DFT results

When the gas-phase reaction In(thd)3 → In(thd)2 + thd (thd: 2,2,6,6-tetramethyl-3,5-heptanedionato) is calculated with PBE0-D3(BJ) (remark: not checked against measurements), the enthalpy of bond dissociation at 298 K is 376.9 kJ/mol and the entropy of reaction, ΔS_rxn (T = 298 K, P = 1 bar) is 258 J/(mol K). When the gas-phase reaction Cu(NMe2) → Cu + NMe2 is calculated with ωB97M-V//PBE0-D3(BJ) (remark: not checked against measurements), the enthalpy of bond dissociation at 298 K is 185.1 kJ/mol, the ΔG_rxn at 298 K and 1 bar is 146 kJ/mol, the ΔG_rxn at 500 K and 1 bar is 120 kJ/mol and the ΔG_rxn at 700 K and 1 bar is 95 kJ/mol. When the gas-phase reaction Ni(dmap)2 → Ni(dmap) + dmap (dmap: 1-dimethylamino-2-propoxo) is calculated with CCSD(T)//PBE0-D3(BJ) (remark: not checked against measurements; a ground state's spin is unsure; the program warned about an electronic state), the enthalpy of bond dissociation at 298 K is 487.8 kJ/mol. When the gas-phase reaction WCl2(NMe2)4 → WCl(NMe2)4 + Cl is calculated with ωB97M(2)//PBE0-D3(BJ) (remark: the functionals disagree widely), the enthalpy of bond dissociation at 298 K is 313.5 kJ/mol. When the gas-phase reaction PbBr3 → PbBr2 + Br is calculated with r2SCAN-D4//PBE0-D3(BJ), the enthalpy of bond dissociation at 298 K is 102.1 kJ/mol. We ran ωB97M-V//PBE0-D3(BJ) on the gas-phase reaction SiCl3Br → SiCl2Br + Cl and found that its enthalpy of bond dissociation at 298 K is 456.1 kJ/mol, its ΔG_rxn at 298 K and 1 bar is 411 kJ/mol, its ΔG_rxn at 500 K and 1 bar is 380 kJ/mol and its ΔG_rxn at 700 K and 1 bar is 349 kJ/mol. We ran CCSD(T)//PBE0-D3(BJ) on the gas-phase reaction GaCl2(OiPr) → GaCl2 + OiPr (remark: not checked against measurements) and found that its enthalpy of bond dissociation at 298 K is 380.6 kJ/mol. When the gas-phase reaction Ru(CO)4(NCMe) → Ru(CO)3(NCMe) + CO (NCMe: acetonitrile) is calculated with ωB97M(2)//PBE0-D3(BJ) (remark: this method missed its lab check), the enthalpy of bond dissociation at 298 K is 115.0 kJ/mol. When the gas-phase reaction InF3 → InF2 + F is calculated with ωB97M-V//PBE0-D3(BJ) (remark: not checked against measurements), the enthalpy of bond dissociation at 298 K is 425.8 kJ/mol, the ΔG_rxn at 298 K and 1 bar is 384 kJ/mol, the ΔG_rxn at 500 K and 1 bar is 355 kJ/mol and the ΔG_rxn at 700 K and 1 bar is 326 kJ/mol. When the gas-phase reaction Hf(nPr)(NMe2)3 → Hf(NMe2)3 + nPr is calculated with r2SCAN-D4//PBE0-D3(BJ) (remark: not checked against measurements), the enthalpy of bond dissociation at 298 K is 286.4 kJ/mol. When the gas-phase reaction Ti(OMe)3(OSiMe3) → Ti(OMe)3 + OSiMe3 is calculated with r2SCAN-D4//PBE0-D3(BJ) (remark: not checked against measurements), the enthalpy of bond dissociation at 298 K is 472.1 kJ/mol. We ran r2SCAN-D4//PBE0-D3(BJ) on the gas-phase reaction PdCl2(tmeda) → PdCl(tmeda) + Cl (tmeda: tetramethylethylenediamine) (remark: not checked against measurements) and found that its enthalpy of bond dissociation at 298 K is 348.3 kJ/mol. We ran CCSD(T)//PBE0-D3(BJ) on the gas-phase reaction GaH2Br → GaH2 + Br (remark: not checked against measurements) and found that its enthalpy of bond dissociation at 298 K is 389.2 kJ/mol. When the gas-phase reaction SiPh(OMe)3 → SiPh(OMe)2 + OMe is calculated with ωB97M-V//PBE0-D3(BJ) (remark: not checked against measurements), the enthalpy of bond dissociation at 298 K is 514.1 kJ/mol, the ΔG_rxn at 298 K and 1 bar is 461 kJ/mol, the ΔG_rxn at 500 K and 1 bar is 424 kJ/mol and the ΔG_rxn at 700 K and 1 bar is 387 kJ/mol. We ran ωB97M(2)//PBE0-D3(BJ) on the gas-phase reaction Cu(EtCp)2 → Cu(EtCp) + EtCp (remark: not checked against measurements; the functionals disagree widely) and found that its enthalpy of bond dissociation at 298 K is 221.8 kJ/mol. When the gas-phase reaction TiCp(OEt)3 → TiCp(OEt)2 + OEt is calculated with ωB97M-V//PBE0-D3(BJ) (remark: not checked against measurements; unsure, as CCSD(T) disagrees), the enthalpy of bond dissociation at 298 K is 330.8 kJ/mol, the ΔG_rxn at 298 K and 1 bar is 268 kJ/mol, the ΔG_rxn at 500 K and 1 bar is 224 kJ/mol and the ΔG_rxn at 700 K and 1 bar is 181 kJ/mol. When the gas-phase reaction Hf(NH2)(OMe)3 → Hf(OMe)3 + NH2 is calculated with r2SCAN-D4//PBE0-D3(BJ) (remark: not checked against measurements), the enthalpy of bond dissociation at 298 K is 406.7 kJ/mol. We ran PBE0-D3(BJ) on the gas-phase reaction BMe(OMe)2 → B(OMe)2 + Me (remark: not checked against measurements) and found that its enthalpy of bond dissociation at 298 K is 430.7 kJ/mol and its entropy of reaction, ΔS_rxn (T = 298 K, P = 1 bar) is 161 J/(mol K). When the gas-phase reaction GeCl3(NC4H8) → GeCl3 + NC4H8 (NC4H8: pyrrolidino) is calculated with ωB97M(2)//PBE0-D3(BJ) (remark: not checked against measurements), the enthalpy of bond dissociation at 298 K is 311.3 kJ/mol. When the gas-phase reaction Ir(hfac)(C2H4)2 → Ir(C2H4)2 + hfac (hfac: hexafluoroacetylacetonato) is calculated with ωB97M-V//PBE0-D3(BJ) (remark: not checked against measurements), the enthalpy of bond dissociation at 298 K is 382.4 kJ/mol, the ΔG_rxn at 298 K and 1 bar is 315 kJ/mol, the ΔG_rxn at 500 K and 1 bar is 267 kJ/mol and the ΔG_rxn at 700 K and 1 bar is 219 kJ/mol. When the gas-phase reaction BH3(SMe2) → BH3 + Me2S is calculated with CCSD(T)//PBE0-D3(BJ), the enthalpy of bond dissociation at 298 K is 103.0 kJ/mol. When the gas-phase reaction Pd(acac)2 → Pd(acac) + acac (acac: acetylacetonato) is calculated with PBE0-D3(BJ) (remark: not checked against measurements), the enthalpy of bond dissociation at 298 K is 334.6 kJ/mol and the entropy of reaction, ΔS_rxn (T = 298 K, P = 1 bar) is 237 J/(mol K). We ran ωB97M(2)//PBE0-D3(BJ) on the gas-phase reaction ZnMe(Me-amd) → Zn(Me-amd) + Me (Me-amd: N,N'-dimethylacetamidinato) (remark: the same calculation in ωB97M-V missed its lab check) and found that its enthalpy of bond dissociation at 298 K is 312.4 kJ/mol. We ran PBE0-D3(BJ) on the gas-phase reaction GeHBr3 → GeHBr2 + Br and found that its enthalpy of bond dissociation at 298 K is 313.7 kJ/mol and its entropy of reaction, ΔS_rxn (T = 298 K, P = 1 bar) is 147 J/(mol K).